Simulation summary

AM05 predicts that a (11-20) slab of CaAuSb in P6_3mc, hexagonal (t_film = 4.6 Å) has an electron affinity χ of 3.05 eV.
HSE06 predicts that a (010) slab of ordered Cd0.8Hg0.2Se0.2Te0.8 in Cm, monoclinic (t_film = 6.8 Å) has an electron affinity χ of 3.70 eV.
HISS predicts that a (101) slab of β-silver tetraiodocadmate in I-42m, tetragonal (t_film = 22.7 Å) has an electron affinity χ of 3.60 eV.
LDA predicts that a (010) slab of Ga2AlP3 in Cc, monoclinic (t_film = 11.6 Å) has an electron affinity χ of 4.42 eV.
MS0 predicts that a two-dimensional crystal of RhClI2 in C2/m, monoclinic (1L) has an electron affinity χ of 4.17 eV.
PBEsol gives a (110) slab of TiSnS4 in Imma, orthorhombic (t_film = 5.0 Å) an electron affinity χ of 5.29 eV.
r2SCAN+rVV10 predicts that a (100) slab of ordered Mg0.75Zn0.25O in P4/nmm, tetragonal (t_film = 6.0 Å) has an electron affinity χ of 2.99 eV.
PBEsol predicts that a (100) slab of ordered Ba0.5Ca0.5Te2 in P4/nbm, tetragonal (t_film = 13.8 Å) has an electron affinity χ of 3.64 eV.
r2SCAN+D3(BJ) predicts that a two-dimensional crystal of Sn2PtS6 in C2/m, monoclinic (1L) has an electron affinity χ of 4.88 eV.
TM predicts that a (100) slab of ordered In0.4Al0.6P0.4As0.6 in C2, monoclinic (t_film = 18.2 Å) has an electron affinity χ of 3.42 eV.
r2SCAN+rVV10 predicts that a (311) slab of calcium difluoride (CaF2) in Fm-3m, cubic (t_film = 11.5 Å) has an electron affinity χ of 1.16 eV.
HSE12 gives a (11-20) film of Rb2YScS4 (about 8 Å thick) an electron affinity χ of 1.60 eV.